DFT results

DFT-r2SCAN gives aluminum oxide [No. 14] a nearest neighbours (Al–O) of 1.75 Å.
DFT-r2SCAN gives 6H-perovskite Ba4Sb2O9 [No. 194] a nearest neighbours (Sb–O) of 1.91 Å and a nearest neighbours (Ba–O) of 2.58 Å.
DFT-r2SCAN predicts that LaRhAs [No. 194] has a nearest neighbours (Rh–As) of 2.46 Å and a nearest neighbours (La–Rh) of 3.23 Å.
DFT-r2SCAN gives BaVOF5 [No. 57] a nearest neighbours (V–O) of 1.57 Å, a nearest neighbours (V–F) of 1.84 Å and a nearest neighbours (Ba–F) of 2.56 Å.
DFT-r2SCAN predicts that Rh6In2C [No. 123] has a nearest neighbours (Rh–C) of 2.01 Å and a nearest neighbours (Rh–In) of 2.76 Å.
DFT-r2SCAN predicts that Sc5Ge2Sb [No. 140] has a nearest neighbours (Sc–Ge) of 2.73 Å and a nearest neighbours (Sc–Sb) of 3.07 Å.
DFT-r2SCAN gives ZrTi2Rh4As4 [No. 6] a nearest neighbours (Rh–As) of 2.39 Å, a nearest neighbours (Ti–As) of 2.54 Å and a nearest neighbours (Zr–As) of 2.77 Å.
DFT-r2SCAN gives Rb2PaW3O12 [No. 166] a nearest neighbours (W–O) of 1.91 Å, a nearest neighbours (Pa–O) of 2.18 Å and a nearest neighbours (Rb–O) of 3.16 Å.
r²SCAN+rVV10 predicts that TlAgSbBr5 [No. 15] has a nearest neighbours (Ag–Br) of 2.66 Å, a nearest neighbours (Sb–Br) of 2.78 Å and a nearest neighbours (Tl–Br) of 3.24 Å.
r²SCAN+rVV10 gives Hg2Te2Cl [P-1] a nearest neighbours (Hg–Te) of 2.69 Å and a nearest neighbours (Hg–Cl) of 2.82 Å.
DFT-r2SCAN gives Fe2Rh4ZnGa [No. 123] a nearest neighbours (Fe–Rh) of 2.58 Å, a nearest neighbours (Rh–Ga) of 2.58 Å and a nearest neighbours (Rh–Zn) of 2.59 Å.
DFT-r2SCAN gives YRuZn2 [No. 62] a nearest neighbours (Ru–Zn) of 2.52 Å and a nearest neighbours (Y–Ru) of 2.76 Å.
r²SCAN+U gives Sr2FeAlO6 [Fm-3m] a nearest neighbours (Fe–O) of 1.87 Å, a nearest neighbours (Al–O) of 1.91 Å and a nearest neighbours (Sr–O) of 2.67 Å.
DFT-r2SCAN predicts that SrLaCuGaO5 [Cc] has a nearest neighbours (Ga–O) of 1.81 Å, a nearest neighbours (Cu–O) of 1.93 Å, a nearest neighbours (La–O) of 2.46 Å and a nearest neighbours (Sr–O) of 2.53 Å.
DFT-r2SCAN gives Ta2MnRu5B2 [P4/mbm] a nearest neighbours (Ru–B) of 2.16 Å, a nearest neighbours (Mn–Ru) of 2.57 Å and a nearest neighbours (Ta–B) of 2.59 Å.
r²SCAN+rVV10 gives CsMnS3 [No. 2] a nearest neighbours (S–S) of 2.06 Å, a nearest neighbours (Mn–S) of 2.25 Å and a nearest neighbours (Cs–S) of 3.46 Å.